Computed values

We ran GGA-PBEsol on KNi2Se2 (space group I4/mmm) (+2% biaxial strain in the (001) plane) and found that its lowest zone-center optical phonon frequency (negative if imaginary) is 28.89 1/cm.
When Hg2CdSTe2 (space group Imm2) is calculated with Stillinger-Weber (force field), the lowest zone-center optical phonon frequency (negative if imaginary) is 48.00 1/cm.
When RbPb2PBr2 (space group P-6m2) (+1% biaxial strain in the (0001) plane) is calculated with r²SCAN, the lowest zone-center optical phonon frequency (negative if imaginary) is 31.62 1/cm.
When Sn2SSe (space group Pmn21) is calculated with rVV10, the lowest zone-center optical phonon frequency (negative if imaginary) is 31.18 1/cm.
When GaAl7P8 (space group Pm) (-1% uniaxial strain along [010]) is calculated with GGA-PBEsol, the lowest zone-center optical phonon frequency (negative if imaginary) is 88.41 1/cm, the mean high-frequency relative permittivity is 8.650 and the n_avg (long-wavelength limit, mean over directions) is 2.941.
We ran MACE-MPA-0 (machine-learned potential) on SrFe2HfO6 (space group R32) and found that its lowest zone-center optical phonon frequency (negative if imaginary) is -220.1 1/cm.
We ran GGA-PBEsol on CsInO2 (space group P63/mmc) (at 8 GPa) and found that its lowest zone-center optical phonon frequency (negative if imaginary) is 53.28 1/cm, its mean high-frequency relative permittivity is 4.680, its n_avg (long-wavelength limit, mean over directions) is 2.163 and its Δn (ne − no) is -0.057.
We ran SevenNet-l3i5 (machine-learned potential) on cubic FePdV₆ (space group Pm3̄, #200) and found that its lowest zone-center optical phonon frequency (negative if imaginary) is 144.1 1/cm.
We ran GGA-PBEsol on tetragonal ordered Hf₀.₅Zr₀.₅O₂ (space group P4̄m2, #115) (+2.4% [001] uniaxial strain) and found that its lowest zone-center optical phonon frequency (negative if imaginary) is 78.85 1/cm and its mean high-frequency relative permittivity is 5.311.
When hcp Re (space group P6₃/mmc, #194) is calculated with rev-vdW-DF2, the lowest zone-center optical phonon frequency (negative if imaginary) is 85.82 1/cm.
When trigonal As₂Be₂Cu (space group P3̄m1, #164) is calculated with LDA, the lowest zone-center optical phonon frequency (negative if imaginary) is 115.4 1/cm.
We ran SevenNet-0 (machine-learned potential) on orthorhombic ordered In₀.₅Ga₀.₅Se (space group I222, #23) and found that its lowest zone-center optical phonon frequency (negative if imaginary) is -59.03 1/cm.
We ran GGA-PBEsol on cubic perovskite CaF₃Rb and found that its lowest zone-center optical phonon frequency (negative if imaginary) is 52.21 1/cm, its mean high-frequency relative permittivity is 2.191, its n_avg (long-wavelength limit, mean over directions) is 1.480 and its Δn (ne − no) is 0.000.
We ran GFN1-xTB (tight binding) on hexagonal MoSSe (space group P6̄m2, #187) (shear strain of +2.25% between the [112̄0] and [11̄00] directions) and found that its lowest zone-center optical phonon frequency (negative if imaginary) is 18.16 1/cm.
When tetragonal HfO₉Pb₃Ti₂ (space group P4/mmm, #123) is calculated with SevenNet-l3i5 (machine-learned potential), the lowest zone-center optical phonon frequency (negative if imaginary) is -225.8 1/cm.
We ran LDA on β-InSe (at p = 2 GPa) and found that its lowest zone-center optical phonon frequency (negative if imaginary) is 26.21 1/cm.